At the r2SCAN ΔSCF on r2SCAN+rVV10 geometries level, a surface Rh atom (bonded to 9 Rh, and to W of the adsorbate; 0.2 Å above the adsorbate-free surface's top heavy atom) beside intact adsorbed WCl6 on bare Rh(111) (coverage 1.01 per nm²) (remark: its lab check passed, but had no case like this; at best metastable, as a reacted form is lower) shows a core-level Rh 3d5/2 binding energy (from the Fermi level, calibrated to one measured line) of 306.87 eV, a core-level Rh 3d5/2 binding-energy shift (relative to the substrate's own line) of -0.35 eV, an initial-state part of the Rh 3d5/2 shift (relative to the substrate's own line) of -0.63 eV and a final-state (screening) part of the Rh 3d5/2 shift (relative to the substrate's own line) of 0.28 eV.